DFT results

formula  space group  method  result
K3SmTb2O6  C2/m  r²SCAN  me* 0.69 m_0
Mn2InO5  Cmcm, #63  r2SCAN+U  average partial charge on manganese by Bader partitioning 1.92 e; average partial charge on indium by Bader partitioning 2.00 e; average partial charge on oxygen by Bader partitioning -1.17 e